| Crystal | System | Theory | Remark | Reaction energy from total electronic energies [eV] | Gibbs free energy of reaction at 200 °C and 1 bar partial pressure of each gas [eV] | Gibbs free energy of reaction at 300 °C and 1 bar partial pressure of each gas [eV] | Gibbs free energy of reaction at 400 °C and 1 bar partial pressure of each gas [eV] |
|---|---|---|---|---|---|---|---|
| reaction Co(EtCp)2(g) + Si2Cl6(g) + 8 H2(g) → CoSi2(s) + 7 C2H4(g) + 6 HCl(g) | - | r²SCAN+rVV10//rev-vdW-DF2 | this method missed its lab check, putting depositions too far uphill | 5.30 | 2.72 | 2.08 | 1.47 |
| reaction 8 HfN(s) + Hf(N(CH3)2)4(g) → 3 Hf3N4(s) + 2 C(s) + 6 CH4(g) | - | RPBE//rev-vdW-DF2 | this method missed its lab check, putting depositions too far uphill | -5.76 | -8.80 | -9.34 | -9.85 |
| 5 Ti(N(CH3)2)4(g) + 12 SiHCl3(g) → Ti5Si3(s) + 9 SiCl4(g) + 20 CH3NCH2(g) + 16 H2(g) | - | RPBE//rev-vdW-DF2 | this method missed its lab check, putting depositions too far uphill | 22.63 | 1.50 | -2.15 | -5.84 |
| reaction Sc(acac)3(g) + SiH3CH3(g) → ScSi(s) + 9/4 CH3C(O)CHCCH2(g) + 15/4 CO(g) + 19/4 H2(g) + CH4(g) | acac: acetylacetonate | optB88-vdW//rev-vdW-DF2 | this method missed its lab check, putting depositions too far uphill | 14.46 | 6.34 | 4.91 | 3.47 |
| the reaction NiCp2(g) → Ni(s) + 5 C2H2(g) | - | optB88-vdW//rev-vdW-DF2 | this method missed its lab check, putting depositions too far uphill | 9.28 | 5.66 | 4.99 | 4.31 |
| the reaction MoI4(g) + NH3(g) → MoN(s) + 3/2 H2(g) + 2 I2(g) | - | RPBE//rev-vdW-DF2 | this method missed its lab check, putting depositions too far uphill | 1.64 | 0.72 | 0.60 | 0.48 |
| the reaction 1/4 [CuCl]4(g) + SiH(CH3)3(g) → Cu(s) + SiCl(CH3)3(g) + 1/2 H2(g) | - | RPBE//rev-vdW-DF2 | this method missed its lab check, putting depositions too far uphill | -0.82 | -0.86 | -0.87 | -0.88 |
| reaction HfCp2Cl2(g) + SiH3CH3(g) → HfSi(s) + 15/7 CpH(g) + 2/7 CH4(g) + 2 HCl(g) | - | rev-vdW-DF2 | this method missed its lab check, putting depositions too far uphill | 4.06 | 2.37 | 2.04 | 1.71 |
| reaction Ir(acac)3(g) + 9 H2O(g) → Ir(s) + 15 CO(g) + 39/2 H2(g) | acac: acetylacetonate | r²SCAN+rVV10//rev-vdW-DF2 | this method missed its lab check, putting depositions too far uphill | 26.74 | 6.05 | 2.71 | -0.67 |
| reaction Ru(hfac)2(CO)2(g) + 2 AlH3(N(CH3)3)(g) → Ru(s) + 2 AlH2(hfac)(g) + 2 N(CH3)3(g) + 2 CO(g) + H2(g) | hfac: hexafluoroacetylacetonate | r²SCAN+rVV10//rev-vdW-DF2 | this method missed its lab check, putting depositions too far uphill | 0.35 | -2.89 | -3.50 | -4.11 |
| reaction Pt(acac)2(g) + 19 O3(g) → Pt(s) + 6 CO2(g) + 4 CO(g) + 19 O2(g) + 7 H2O(g) | acac: acetylacetonate | RPBE//rev-vdW-DF2 | this method missed its lab check, putting depositions too far uphill | -63.75 | -75.15 | -77.51 | -79.83 |
| reaction 5 MoH2Cp2(g) + 3/2 Si2Cl6(g) + 29/2 H2(g) → Mo5Si3(s) + 5 CpH(g) + 25/2 C2H4(g) + 9 HCl(g) | - | rev-vdW-DF2 | this method missed its lab check, putting depositions too far uphill | 3.94 | -0.73 | -2.07 | -3.33 |